When CH3CH2O adsorbed on Mo(110) precovered with 1.1 PhMe per nm² (1.75 nm² of surface per periodic cell) is calculated with rev-vdW-DF2, the shortest interfacial O–Mo bond, adsorbate O to surface Mo is 2.14 Å, the carbon–hydrogen bond length in the adsorbate is 1.10 Å, the C–C bond length in the adsorbate is 1.51 Å and the carbon–oxygen bond length in the adsorbate is 1.45 Å.

We ran HSE06 ΔSCF on r²SCAN+rVV10 geometries on a surface Al atom (bonded to 3 N, and to Cl of the adsorbate; level with the adsorbate-free surface's top heavy atom; Al-N 1.79 to 1.90 Å, Al-adsorbate Cl 2.26 Å; one of 2 alike) beside the adsorbed product of the step TiCl4 → TiCl3* + Cl* on bare AlN (10-10) substrate (θ = 1.08 nm⁻²) (remark: its lab check passed, but had no case like this; its calibration, in a metal, may not carry over; the product may have lower forms) and found that its Al 2p3/2 binding energy (referenced to the vacuum level of the adsorbate-free surface, calibrated to one measured line) is 77.80 eV.

When an O atom (bonded to 2 In and 2 Zn; to 3 In and 1 Zn without the defect; 3.35 Å from the defect) at an O vacancy with one H 3.7 Å away (charge +1; as H on metal; the missing O was bonded to 3 In and 1 Zn; the metals nearest to the vacant site are Zn at 1.6 Å, In at 2.1 Å, In at 2.6 Å, Zn at 3.0 Å and In at 3.0 Å) in amorphous 5:1:3 indium-gallium-zinc oxide is calculated with LAK on r²SCAN geometries (remark: such values missed their lab check; a learned potential made the glass), the ¹⁷O C_Q is 4.34 MHz.

When the Cl–P complex (Cl_C–P_C) in 4H-SiC [P6_3mc] (4H polytype, charge -1, spin 1/2, on the hexagonal site of C and the quasi-cubic site of C, about C1 symmetry, nucleus: C with 4 Si at 1.87 to 1.89 Å, 4.42 Å from the atom with the most spin) is calculated with DD-PBE0 on HSE06 geometries (remark: probably depends on the cell's size), the A_iso(¹³C) is 22.0 MHz, the b(¹³C) (where A∥ = a + 2b) is 1.37 MHz and the spin-up minus spin-down electron count in the atom's Voronoi cell is 0.014 electrons.

When the F-43m phase of AlSb with Mg-for-Al substitution at 6.25% of the Al positions (doping level 1.1×10²¹ cm⁻³) (neutral dopants in a periodic supercell, lattice constants fixed at the undoped r2SCAN+rVV10 values, without SOC) is calculated with DFT (r2SCAN) (remark: not checked against measurements), the free-hole density normalized to the dopant density (p/N_dop) is 1.

When N on O's site next to Nb on Hf's site in monoclinic HfO2 [P21/c] (charge -1, spin 1/2, on the O site with 4 Hf at a mean 2.20 Å, about C1 symmetry, nucleus: O with 3 Hf at 2.13 to 2.25 Å and 1 Nb at 2.17 Å, 2.17 Å from the atom with the most spin) is calculated with DD-PBE0 on HSE06 geometries, the isotropic hyperfine interaction with the oxygen-17 nucleus is 0.19 MHz, the anisotropic ¹⁷O hyperfine coupling constant b (A∥ = a + 2b) is -2.71 MHz and the spin-up minus spin-down electron count in the atom's Voronoi cell is 0.022 electrons.

When defect complex V_O + 2 F near the heterointerface of a monoclinic HfO2(001) film on amorphous SiO2 (a-SiO2 side of interface 1, d = 0.6 Å) is calculated with hybrid DFT (HSE06) (remark: one site in one model; shallow levels aren't counted), the lowest-energy charge state with the Fermi level at the valence-band maximum of monoclinic HfO2 is 2 e and the thermodynamically stable charge q with EF at EC of monoclinic HfO2 is -2 e.

When an O atom (bonded to 2 Zn at 1.87 to 2.12 Å, 1 Ga at 1.90 Å and 1 In at 2.29 Å; 4.5 Å from the defect's centre; 1.4 Å into the amorphous InGaZnO4 from the interface) at an O vacancy (charge +2; 2.4 Å into the amorphous InGaZnO4 from the interface) in a stack of a-HfO2 on a-InGaZnO4 is calculated with r²SCAN ΔSCF on HSE06 geometries (remark: atoms' shifts narrowly missed their lab check; one small model of the interface; includes a wider rearrangement of the stack; atoms move off their sites), the O 1s BE shift (reference: mean peak position inside the amorphous InGaZnO4, defect absent) is 0.22 eV.

We ran ωB97M-V//ωB97X-D3(BJ) on the product adduct in the gas-phase ligand-exchange reaction of WH3Br2 with SiH4 to give WH4Br and SiH3Br (doublet state) (remark: not checked against measurements; strong spin-orbit coupling is left out) and found that its enthalpy minus the summed enthalpies of the isolated reactants, all at 298 K is -13.2 kJ mol⁻¹.

When a V_N–O complex near the SiO2/GaN(1-100) interface (at a depth of 0.5 Å in the GaN from interface 1) is calculated with DFT (r2SCAN) (remark: one site in one model; shallow levels aren't counted), the stable charge state at the VBM of GaN is 1 e and the lowest-energy charge state with the Fermi level at the GaN CBM is -1 e.

We ran DFT (PBEsol) on isolated Mo(ads) at step B (triangular microfacet) of Zr(0001) (remark: the same calculation in r2SCAN+rVV10 missed its lab check on metal adatoms; the adatom is metastable, as it's lower once it enters or rearranges the surface) and found that its atomic adsorption energy at the ascending step edge, relative to the free atom (negative if bound) is -6.257 eV.

When an Al atom (in C4H10Al; bonded to 2 C, and to 2 O of the surface) of reacted AlEt3 (split into C4H10Al (on Cu and O) and C2H5O (with O from the slab, with no bond to the surface)) on bare Cu2O (111) substrate (θ = 0.81 nm⁻²) is calculated with PBEsol ΔSCF on r²SCAN+rVV10 geometries (remark: not checked against measurements; another termination may be more stable; the surface is metastable, as it has a lower form; other products may be lower), the shift in Al 2p3/2 binding energy from that of Al bonded to 3 C in triethylaluminium vapour is -0.62 eV.